Calculated properties

LaSn<sub>2</sub>Ge<sub>2</sub> [P-3m1, #164] was studied in BEEF-vdW, where its density of states N(E) averaged over approximately E<sub>F</sub> ± 0.2 eV equals 0.644 states/eV per atom.

Within HSE06, ZrTiZn<sub>2</sub>Si<sub>4</sub> [P4mm, #99] (at the lattice parameters of ZrTiCu<sub>2</sub>Si<sub>4</sub>) is found to have a density of states N(E) averaged over approximately E<sub>F</sub> ± 0.2 eV of 0.266 states/eV per atom.

Within MS1, FePtNi [I4mm] (+2.4% biaxial strain in the (110) plane, other dimensions held) is found to have a density of states N(E) averaged over approximately E<sub>F</sub> ± 0.2 eV of 0.631 states/eV per atom, a Fermi-surface average of v<sub>F</sub> of 5.053 10⁵ m/s, a spin polarization near the Fermi level of -43.38 %, a maximum local spin moment of 3.123 μB, a strain energy per atom of 18.81 meV atom⁻¹ and a mean in-plane normal stress in the tension-positive convention of 9.738 GPa.

Within optB88-vdW, Re<sub>3</sub>N [P-6m2, #187] is found to have a density of states N(E) averaged over approximately E<sub>F</sub> ± 0.2 eV of 0.463 states/eV per atom and a Fermi-surface average of v<sub>F</sub> of 5.756 10⁵ m/s.

Within HSE06, Ag<sub>5</sub>Si [P-62m, #189] is found to have a density of states N(E) averaged over approximately E<sub>F</sub> ± 0.2 eV of 0.279 states/eV per atom.

Within LDA, MnSi4 [Im-3m] (on the lattice of MnGe4) is found to have a density of states N(E) averaged over approximately E<sub>F</sub> ± 0.2 eV of 0.624 states/eV per atom, a spin polarization near the Fermi level of 14.97 % and a maximum local spin moment of 2.301 μB.

Within r2SCAN+SOC, Ta4Ti3 [P6/mmm] is found to have a density of states N(E) averaged over approximately E<sub>F</sub> ± 0.2 eV of 1.537 states/eV per atom.

Zr<sub>2</sub>PtCuAl<sub>4</sub> [Amm2, #38] was studied in r2SCAN+SOC, where its density of states N(E) averaged over approximately E<sub>F</sub> ± 0.2 eV equals 0.509 states/eV per atom.

Within PBEsol, InP [P6<sub>3</sub>/mmc, #194] (external pressure of 2 GPa) is found to have a density of states N(E) averaged over approximately E<sub>F</sub> ± 0.2 eV of 0.351 states/eV per atom and a Fermi-surface average of v<sub>F</sub> of 6.785 10⁵ m/s.

CuIn<sub>2</sub>SnBi [P3m1, #156] (at the lattice parameters of AuIn<sub>2</sub>SnBi) was studied in r2SCAN, where its density of states N(E) averaged over approximately E<sub>F</sub> ± 0.2 eV equals 0.479 states/eV per atom.

LaYNiCu [Amm2, #38] was studied in LDA, where its density of states N(E) averaged over approximately E<sub>F</sub> ± 0.2 eV equals 0.845 states/eV per atom.

PdAg<sub>5</sub> [Cmmm, #65] (+0.8% (100) biaxial strain) was studied in LDA, where its density of states N(E) averaged over approximately E<sub>F</sub> ± 0.2 eV equals 0.279 states/eV per atom.

MgZrRu4 [F-43m] (on the lattice of MgZrFe4) was studied in MS0, where its density of states N(E) averaged over approximately E<sub>F</sub> ± 0.2 eV equals 0.805 states/eV per atom.

Ni2CuSn [I4/mmm] (+2% biaxial strain in the (001) plane, other dimensions held) was studied in WC, where its density of states N(E) averaged over approximately E<sub>F</sub> ± 0.2 eV equals 0.614 states/eV per atom and its Fermi-surface average of v<sub>F</sub> equals 4.943 10⁵ m/s.

Within WC, Ti<sub>2</sub>GaP [R-3m, #166] is found to have a density of states N(E) averaged over approximately E<sub>F</sub> ± 0.2 eV of 0.623 states/eV per atom and a Fermi-surface average of v<sub>F</sub> of 2.360 10⁵ m/s.

Within HISS+SOC, Ti4GaGe [P4/mmm] is found to have a density of states N(E) averaged over approximately E<sub>F</sub> ± 0.2 eV of 0.253 states/eV per atom.

Lu2NS [R3m] was studied in LDA, where its density of states N(E) averaged over approximately E<sub>F</sub> ± 0.2 eV equals 0.395 states/eV per atom and its Fermi-surface average of v<sub>F</sub> equals 4.200 10⁵ m/s.

Experimentally, unstrained V2O3 (R-3c) has an ordered moment of 1.2 μB (for V). Within PBEsol+U, rhombohedral V<sub>2</sub>O<sub>3</sub> (-3.6% (10-10) biaxial strain) is found to have a density of states N(E) averaged over approximately E<sub>F</sub> ± 0.2 eV of 0.088 states/eV per atom, a spin polarization near the Fermi level of 100 % and a maximum local spin moment of 1.929 μB.

Within PBEsol, Mo<sub>2</sub>Cr<sub>3</sub>Fe [R-3m, #166] is found to have a density of states N(E) averaged over approximately E<sub>F</sub> ± 0.2 eV of 1.459 states/eV per atom, a polycrystalline shear modulus in the Voigt-Reuss-Hill approximation of 92.83 GPa, a Young's modulus E in the Hill approximation of 251.3 GPa, a C<sub>11</sub> of 431.0 GPa, a C<sub>12</sub> of 219.3 GPa and a C<sub>13</sub> of 205.0 GPa.

Within MS-B86bl, CaLaCuGa [F-43m, #216] is found to have a density of states N(E) averaged over approximately E<sub>F</sub> ± 0.2 eV of 0.665 states/eV per atom and a Fermi-surface average of v<sub>F</sub> of 4.509 10⁵ m/s.

AgCu [Pmma, #51] was studied in LDA (VWN), where its density of states N(E) averaged over approximately E<sub>F</sub> ± 0.2 eV equals 0.319 states/eV per atom and its Fermi-surface average of v<sub>F</sub> equals 10.02 10⁵ m/s.

AgYPd2 [P4/mmm] was studied in HSE06, where its density of states N(E) averaged over approximately E<sub>F</sub> ± 0.2 eV equals 0.271 states/eV per atom, its Fermi-surface average of v<sub>F</sub> equals 6.070 10⁵ m/s, its polycrystalline shear modulus in the Voigt-Reuss-Hill approximation equals 37.12 GPa, its Young's modulus E in the Hill approximation equals 99.43 GPa, its C<sub>11</sub> equals 130.2 GPa and its C<sub>12</sub> equals 106.2 GPa.

ZrV<sub>4</sub>W [F-43m, #216] (at the lattice parameters of TiV<sub>4</sub>W) was studied in r2SCAN, where its density of states N(E) averaged over approximately E<sub>F</sub> ± 0.2 eV equals 1.306 states/eV per atom, its direction-averaged Drude plasma frequency equals 2.975 eV and its directionally averaged resistivity–mean free path product equals 10.88 10⁻¹⁶ Ω m².

Sr<sub>2</sub>PtZnN [P4/mmm, #123] was studied in rev-vdW-DF2, where its density of states N(E) averaged over approximately E<sub>F</sub> ± 0.2 eV equals 0.651 states/eV per atom.

Within PBEsol, LaEuPo<sub>2</sub> [P4/mmm, #123] is found to have a density of states N(E) averaged over approximately E<sub>F</sub> ± 0.2 eV of 0.507 states/eV per atom, a Fermi-surface average of v<sub>F</sub> of 5.371 10⁵ m/s, a spin polarization near the Fermi level of 15.57 %, a polycrystalline shear modulus in the Voigt-Reuss-Hill approximation of 23.26 GPa, a Young's modulus E in the Hill approximation of 59.65 GPa and a C<sub>11</sub> of 75.73 GPa.

SrAlPt<sub>2</sub>Sn [I-4m2, #119] was studied in SCAN, where its density of states N(E) averaged over approximately E<sub>F</sub> ± 0.2 eV equals 0.434 states/eV per atom.

Within AM05, Au<sub>2</sub>AgSn<sub>2</sub> [P-3m1, #164] is found to have a density of states N(E) averaged over approximately E<sub>F</sub> ± 0.2 eV of 0.339 states/eV per atom.

PbSi4C [Imm2] (-3.6% uniaxial strain along [010], other dimensions held) was studied in PBEsol, where its density of states N(E) averaged over approximately E<sub>F</sub> ± 0.2 eV equals 0.277 states/eV per atom and its longitudinal stress in uniaxial tension (+) or compression (−) equals -6.436 GPa.

Ba<sub>2</sub>HfFeO<sub>6</sub> [Fm-3m, #225] was studied in BEEF-vdW, where its density of states N(E) averaged over approximately E<sub>F</sub> ± 0.2 eV equals 0.191 states/eV per atom, its spin polarization near the Fermi level equals 76.17 % and its maximum local spin moment equals 3.326 μB.

Within r2SCAN, Sc<sub>4</sub>Au<sub>3</sub> [R-3m, #166] is found to have a density of states N(E) averaged over approximately E<sub>F</sub> ± 0.2 eV of 0.923 states/eV per atom.

NiCo<sub>2</sub>Ga<sub>3</sub> [P4/mmm, #123] was studied in HSE06, where its density of states N(E) averaged over approximately E<sub>F</sub> ± 0.2 eV equals 0.176 states/eV per atom, its polycrystalline shear modulus in the Voigt-Reuss-Hill approximation equals 93.07 GPa, its Young's modulus E in the Hill approximation equals 240.2 GPa, its C<sub>11</sub> equals 315.7 GPa, its C<sub>12</sub> equals 110.8 GPa and its C<sub>13</sub> equals 156.0 GPa.

NbPd2 [Immm] was studied in optB88-vdW, where its density of states N(E) averaged over approximately E<sub>F</sub> ± 0.2 eV equals 0.613 states/eV per atom and its Fermi-surface average of v<sub>F</sub> equals 5.533 10⁵ m/s.